Simulation summary

[DFT-r2SCAN] InGaZnO₄ (amorphous, low density, 5.24 g/cm³), Ga atom (bonded to 5 O at 1.86 to 2.09 Å), pristine structure from quench run 3 (remark: such values missed their lab check; a learned potential made the glass): gallium-71 quadrupolar coupling C_Q = -10.2 MHz, EFG asymmetry parameter η = 0.83